DFT results

Formula; Space group; System; Functional; Result; experiment
PbSrSn2O6; Pmm2; -; GGA-PBE; "density 7.395 g cm⁻³; average nearest-neighbour interatomic distance 2.173 Å; a 4.120 Å; cell parameter along the b axis 8.256 Å; cell length c 4.147 Å; ⟨d_NN⟩ (Sn site, 6-fold coordination) 2.072 Å"; -
Sn2TiBiO6; Fm-3m; -; GGA-PBEsol; "density 7.104 g cm⁻³; average nearest-neighbour interatomic distance 2.153 Å; a 8.202 Å; ⟨d_NN⟩ (Sn site, 12-fold coordination) 2.902 Å"; -
ordered WS0.5Se1.5; P3m1; -; PBE+D3(BJ); "density 9.056 g cm⁻³; average nearest-neighbour interatomic distance 2.493 Å; a 3.252 Å; cell length c 12.74 Å; ⟨d_NN⟩ (W site, 6-fold coordination) 2.503 Å"; -
Hg3Te2S; P-3m1; -; r²SCAN; "density 9.508 g cm⁻³; average nearest-neighbour interatomic distance 2.924 Å; a 4.171 Å; cell length c 10.31 Å; ⟨d_NN⟩ (Hg site, 6-fold coordination) 2.961 Å"; -
HfSn3O8; C222; -; r²SCAN; "density 6.670 g cm⁻³; average nearest-neighbour interatomic distance 2.053 Å; a 5.635 Å; cell parameter along the b axis 10.39 Å; cell length c 5.635 Å; ⟨d_NN⟩ (Sn site, 6-fold coordination) 2.066 Å"; -
Ba2SnTiO6; Fm-3m; (001) plane strained biaxially by -2%; GGA-PBE; "density 6.646 g cm⁻³; average nearest-neighbour interatomic distance 2.158 Å; minimum first-shell distance around Ti 1.955 Å; largest Ti–ligand distance in the first coordination shell 2.031 Å; strain perpendicular to the (001) plane 1.487 %"; -
Sn2SeTe; Pmc21; -; GGA-PBEsol; "density 6.540 g cm⁻³; average nearest-neighbour interatomic distance 2.839 Å; a 4.289 Å; cell parameter along the b axis 6.324 Å; cell length c 8.313 Å; ⟨d_NN⟩ (Sn site, 6-fold coordination) 3.135 Å"; -
ordered V3Ge0.5Si0.5; Pm-3; uniaxial strain ε = +1.2% along [001]; GGA-PBE; "density 6.352 g cm⁻³; average nearest-neighbour interatomic distance 2.389 Å; minimum first-shell distance around Si 2.626 Å; largest Si–ligand distance in the first coordination shell 2.648 Å; average transverse strain -0.407 %"; -
Li2VNbO6; Amm2; -; GGA-PBE; "density 3.134 g cm⁻³; average nearest-neighbour interatomic distance 1.832 Å; a 5.482 Å; cell parameter along the b axis 6.480 Å; cell length c 7.569 Å; ⟨d_NN⟩ (V site, 5-fold coordination) 1.833 Å"; -
Sc3GaN4; P63mc; -; GGA-PBE; "density 4.140 g cm⁻³; average nearest-neighbour interatomic distance 2.050 Å; a 7.306 Å; cell length c 4.522 Å; ⟨d_NN⟩ (Sc site, 4-fold coordination) 2.162 Å"; -
AgAuCl2; R-3m; -; GGA-PBEsol; "density 7.719 g cm⁻³; average nearest-neighbour interatomic distance 2.731 Å; a 3.997 Å; cell length c 17.53 Å; ⟨d_NN⟩ (Au site, 6-fold coordination) 2.731 Å"; -
high-pressure rhombohedral KO3Cl; -; -; GGA-PBEsol; "density 2.508 g cm⁻³; average nearest-neighbour interatomic distance 1.770 Å; a 5.714 Å; cell length c 8.608 Å; ⟨d_NN⟩ (Cl site, 3-fold coordination) 1.503 Å"; KO3Cl (monoclinic, P21/m): density = 2.32 g/cm³